* (101)-oriented SiO2 in the alpha-cristobalite phase with 4.9 surface F atoms per nm², etch step (*O)SiF3 + HF(g) + HF(g) → *OH + HF(g) + SiF4(g) (HF breaking the last Si-O back bond, with a second HF as the proton's relay; once the site has reacted with 2 HF), cell area 1.63 nm²: rev-vdW-DF2//r²SCAN+rVV10 (remark: r2SCAN+rVV10 missed its lab check on barriers) E(TS) − E(separated reactants) 0.40 eV, backward barrier from the surface-bound products 1.05 eV
* amorphous Al2O3 with 7.2 OH per nm², reaction [CHO2]* + Mo(CO)6 → [CHO2]Mo(CO)5* + CO at a full inhibitor layer of HCOOH (bound by HCOOH + OH* → CHO2* + H2O; 4.5 per nm²), less one molecule per cell,, 1.11 nm² cell: r²SCAN+rVV10 (remark: not checked against measurements; an unconfirmed saddle; one patch of a glass that a learned potential made; the slab has a lower form) apparent barrier (transition state vs. separated reactants) 0.65 eV, activation energy Ea referenced to the adsorbed state 1.33 eV
* clean Ru(0001), reaction TiCl4 → TiCl4* (between the inhibitors) at a full inhibitor layer of butanethiol (bound by BuSH → C4H9S* + ½ H2; 5.7 per nm²), less one molecule per cell,, surface cell area 1.57 nm²: optB88-vdW//r²SCAN+rVV10 (remark: not checked against measurements; the inhibitors move aside, over an unknown barrier; the top may be a constrained point on the way into the layer) apparent barrier (transition state vs. separated reactants) -0.36 eV
* NH2/NH-terminated amorphous Si3N4 (4.3 NH2/nm², 4.3 NH/nm²), reaction [C2H2N3]* + MoO2Cl2 → Cl* + [C2H2N3]MoO2Cl at a full inhibitor layer of 1,2,4-triazole (bound by triazole + NH2* → C2H2N3* + NH3; 3.4 per nm²), less one molecule per cell,, surface cell area 1.16 nm²: optB88-vdW//r²SCAN+rVV10 (remark: not checked against measurements; its edge-sharing tetrahedra may be unusually reactive; one patch of a glass that a learned potential made; the slab has a lower form) apparent barrier (transition state vs. separated reactants) 1.27 eV, activation energy Ea referenced to the adsorbed state 2.70 eV, reaction energy before product desorption, relative to the separated reactants -0.42 eV, reaction energy from the separated reactants to the separated products 0.43 eV
* amorphous HfO2 with 6.7 OH per nm², reaction O-H* + Ru(EtCp)2 → O-Ru(EtCp)* + EtCpH (Ru(EtCp)2 = bis(ethylcyclopentadienyl)ruthenium) at a full inhibitor layer of acetylacetone (enol) (bound by Hacac + OH* → C5H7O2* + H2O; 3.3 per nm²), 1.19 nm² cell: ωB97M-V//r²SCAN+rVV10 (remark: not checked against measurements; a higher saddle may lie on the way; a surface atom is drawn up, over an unknown barrier; an unconfirmed saddle; one patch of a glass that a learned potential made) apparent barrier (transition state vs. separated reactants) 4.11 eV, shift of the transition-state energy by the inhibitor, inhibited less uninhibited surface, each at its best site 3.20 eV
* clean Cu(111), reaction Ta(NMe2)5 → C10H29N5Ta* + H* (by C-H scission; Ta(NMe2)5 = pentakis(dimethylamido)tantalum) at a full inhibitor layer of acetylacetone (enol) (bound by Hacac → C5H7O2* + ½ H2; 2.7 per nm²), less one molecule per cell,, surface cell area 1.48 nm²: r²SCAN+rVV10 (remark: not checked against measurements; an unconfirmed saddle; the inhibitors move aside, over an unknown barrier) apparent barrier (transition state vs. separated reactants) -0.29 eV, activation energy Ea referenced to the adsorbed state 0.76 eV, shift of the transition-state energy by the inhibitor, inhibited less uninhibited surface, each at its best site 0.36 eV
* amorphous Si-O-C network in which 9% of the atoms are C and none are H (model stoichiometry Si42C10O64), reaction Si-O + HCl → Si-Cl + H-O of one molecule with one Si-O bond, site selected as typical, Si–O distance 1.66 Å, first shell of 3 O and 1 C for the attacked Si and 2 Si for the leaving O, Si–O–Si = 129°: r²SCAN on r²SCAN+rVV10 geometries (remark: barely checked against measurements; the glass is a bond-switching model; probably about 0.2 eV too low, to judge by coupled cluster on molecules) barrier height ΔE‡ relative to the infinitely separated molecule and glass 2.07 eV, activation energy Ea from the lowest-energy pre-reaction state at the bond 2.22 eV
* clean W(110), reaction [C2H5O]* + Mo(PhEt)2 → [C2H5O]Mo(PhEt)* + PhEt (Mo(PhEt)2 = bis(ethylbenzene)molybdenum) at a full inhibitor layer of ethanol (bound by EtOH → C2H5O* + ½ H2; 6.7 per nm²), surface cell area 1.48 nm²: rev-vdW-DF2//r²SCAN+rVV10 (remark: not checked against measurements; from a constrained structure, not a true saddle; its electronic state is in doubt) apparent barrier (transition state vs. separated reactants) 5.36 eV, activation energy Ea referenced to the adsorbed state 5.99 eV
* clean Mo(110), reaction Mo(CO)6 → Mo(CO)6* (between the inhibitors) at a full inhibitor layer of pyridine (bound by pyridine → C5H4N* + ½ H2; 4.6 per nm²), less one molecule per cell,, surface cell area 1.54 nm²: r²SCAN+rVV10 (remark: not checked against measurements; the top may be a constrained point on the way into the layer) apparent barrier (transition state vs. separated reactants) -0.55 eV
* bare TiN(100) slab, reaction RuCp2 → C10H9Ru* + H* (by C-H scission, with the H going to the surface's N; RuCp2 = bis(cyclopentadienyl)ruthenium) at a full inhibitor layer of 3-hexyne (bound by hexyne → C6H9* + ½ H2; 2.8 per nm²), less one molecule per cell,, surface cell area 1.78 nm²: optB88-vdW//r²SCAN+rVV10 (remark: not checked against measurements) apparent barrier (transition state vs. separated reactants) 0.46 eV, activation energy Ea referenced to the adsorbed state 1.50 eV, shift of the transition-state energy by the inhibitor, inhibited less uninhibited surface, each at its best site 0.15 eV, reaction energy before product desorption, relative to the separated reactants 0.32 eV
* adsorbate-free Si0.75Ge0.25(001)-(2×1) with its in-plane lattice constrained to that of Si (−1.0%), reaction AsH3(g) → AsH2* + H* (dissociative adsorption) at the two atoms of one dimer (bare Ge and bare Ge), 2.36 nm² supercell: r²SCAN+rVV10 (remark: this method missed its lab check on barriers; one random arrangement of the alloy) apparent activation energy (TS relative to the separated reactants) -0.12 eV, reverse barrier 1.67 eV
* amorphous SiCN:H dielectric whose H atomic fraction is 39% (represented by Si36N22C28H54), reaction Si-CH3 + NH3 → Si-NH2 + CH4 of one molecule with one Si-CH3 bond, for one 1.87 Å Si–C bond selected for low transition-state energy, attacked Si coordinated by 2 N and 2 C, leaving C by 3 H and 1 Si, at 109°, 110° and 114° to the breaking bond: rev-vdW-DF2 on r²SCAN+rVV10 geometries (remark: barely checked against measurements; the glass is a bond-switching model; probably about 0.2 eV too low, to judge by coupled cluster on molecules) barrier height ΔE‡ relative to the infinitely separated molecule and glass 1.47 eV, activation energy Ea from the lowest-energy pre-reaction state at the bond 1.70 eV